First-principles data

GGA-PBEsol gives Ba$_{2}$NbO$_{6}$Tl (Fm-3m) (remark: without LO-TO splitting) a highest zone-center phonon frequency of 784 cm⁻¹. GGA-PBEsol gives CsInO2 (R-3m) a shear modulus (Hill average) of 44.33 GPa, a Young's modulus (Hill average) of 114.8 GPa, an elastic constant C11 of 173.7 GPa, an elastic constant C12 of 73.12 GPa and an elastic constant C13 of 44.59 GPa. GGA-PBEsol predicts that MgZnO2 (P4/mmm) (at 10 GPa) has a lowest optical phonon at the zone centre (negative if imaginary) of 191.8 cm⁻¹, a mean lattice thermal conductivity at 300 K of 29.53 W/(m K), a lattice thermal conductivity across the c axis at 300 K of 29.90 W/(m K), a lattice thermal conductivity along the c axis at 300 K of 28.79 W/(m K) and a mean lattice thermal conductivity at 300 K with a single isotope of each element of 30.73 W/(m K). PBEsol0 gives AuCl$_{3}$K$_{4}$ (Pm-3m) a calculated band gap of 5.05 eV. r2SCAN+SOC predicts that Ag$_{2}$Hf (P6/mmm) has a density of states within about 0.2 eV of the Fermi level of 0.584 states/eV per atom and a mean Fermi velocity of 5.529 10⁵ m/s. GGA-PBEsol predicts that trigonal RbNaZn<sub>2</sub>Sb<sub>2</sub> (P-3m1) has a volume of 28.6 Å³ per atom. MACE-MPA-0 (machine-learned potential) predicts that AsCd$_{4}$P$_{2}$Rb (R-3m) (+1.5% biaxial strain parallel to (0001)) (remark: without LO-TO splitting) has a highest zone-center phonon frequency of 244 cm⁻¹. HSE06 hybrid DFT gives half-Heusler BiRhZr (+2% biaxial strain parallel to (001)) a calculated band gap of 1.18 eV. HLE17 predicts that S$_{4}$VY (I4$_{1}$/a) has a mean electron effective mass of 1.64 electron masses. r2SCAN+D3(BJ) predicts that ClF$_{6}$K (R-3) (+0.75% strain applied along the [11-20] axis) (remark: without LO-TO splitting) has a highest zone-center phonon frequency of 572 cm⁻¹. SOGGA gives AuTiZr$_{2}$ (P4/mmm) a formation energy of -0.30 eV per atom. PBEsol+SOC predicts that CdNi (R-3m) has a calculated band gap of 0.00 eV. When LiNbO3 (R3c) is measured, the refractive index is 2.2 (average index). HSE06+BSE predicts that ilmenite-type LiNbO$_{3}$ has a binding energy of the lowest direct exciton of 0.996 eV, an energy of the lowest bright exciton of 4.532 eV and a refractive index at 589 nm with excitons of 2.215. HSE06 hybrid DFT gives CdIn$_{4}$P$_{4}$Se (R3m) a calculated band gap of 1.22 eV. GGA-PBEsol gives NaRbBi2S4 (C2) a calculated band gap of 1.29 eV. DFT-LDA predicts that Tl3SbSe3 (R3m) (on the lattice of Tl3AsSe3) has a calculated band gap of 0.50 eV. r2SCAN meta-GGA gives CdPb$_{2}$S$_{3}$ (Immm) (-1.6% biaxial strain parallel to (001)) a longest distance from S to its first shell of neighbours of 3.062 Å and a strain normal to the (001) plane of 1.305 %. DFT-LDA predicts that PbSe$_{2}$ (P4$_{2}$/mnm) has a calculated band gap of 0.00 eV. r2SCAN meta-GGA gives Ti3PtN (Pm-3m) a density of 8.625 g/cm³, a mean distance to the nearest neighbour of 2.209 Å, a lattice constant a of 4.080 Å and a mean distance from the Ti site to its 2 nearest neighbours of 2.040 Å. r2SCAN+rVV10 gives AlPt (P4/mmm) a density of states within about 0.2 eV of the Fermi level of 0.315 states/eV per atom. N12 predicts that K2AuBr3Cl (Amm2) has a volume of 33.8 Å³ per atom. GGA-PBEsol gives Ga$_{2}$La$_{4}$N (I4/mmm) a bulk modulus of 59 GPa. SevenNet-0 (machine-learned potential) predicts that AuCu$_{3}$Mg$_{2}$ (R-3m) has a volume of 15.6 Å³ per atom. DD-r2SCANH gives BrI$_{3}$Mg$_{2}$ (Pm) a calculated band gap of 5.78 eV. Measurements on unstrained CSi (3C, F-43m) find a smallest direct gap of 5.8 eV (X5v-X1c critical point transition, assigned with band calculation, reflectivity). ωB97X gives CSi (P-6m2) (-1% strain applied along the [11-20] axis) a calculated smallest direct gap of 7.375 eV. DFT-LDA predicts that Al$_{3}$As$_{3}$In$_{2}$P$_{2}$ (R3m) has a hole mass (harmonic mean over directions) of 0.225 m_e. r2SCAN meta-GGA predicts that Ca$_{4}$Nb$_{2}$S$_{9}$ (P6$_{3}$/m) has an elastic constant C11 of 72.15 GPa, an elastic constant C12 of 75.53 GPa, an elastic constant C13 of 33.02 GPa, an elastic constant C33 of 55.37 GPa and an elastic constant C44 of 19.01 GPa. DFT-LDA gives MgSe2 (R-3m) (+3.6% biaxial strain in the (0001) plane) a volume of 25.9 Å³ per atom. r2SCAN meta-GGA predicts that As$_{2}$Zn (Pna2$_{1}$) (using the ZnP$_{2}$ cell parameters) has a lowest optical phonon at the zone centre (negative if imaginary) of 41.78 cm⁻¹. SOGGA11 predicts that AlAs$_{3}$BGa (P3m1) has a formation energy of -0.11 eV per atom. Experimentally, HgS (P3221) has a band gap of 2.1 eV (red HgS). HISS gives cinnabar (HgS) (P3$_{2}$21) a calculated band gap of 2.99 eV. Experiment gives SnS (Pnma) at ambient pressure a band gap of 1.09 eV (300 K, indirect). r2SCAN50 predicts that α-SnS (Pnma) (at 1.5 GPa) has a calculated band gap of 2.87 eV.